DFT results

When AlScO3 (Pnma) is measured, the shear modulus is 140 GPa (perovskite, isotropic aggregate). When orthorhombic perovskite AlScO3 is calculated with HSE06+D3, the isotropic modulus of rigidity is 141 GPa, the effective isotropic Young modulus Y is 354 GPa, the orientation-averaged Poisson's ratio is 0.255, the elastic tensor component C11 is 486 GPa, the elastic tensor component C12 is 166 GPa and the elastic tensor component C13 is 150 GPa.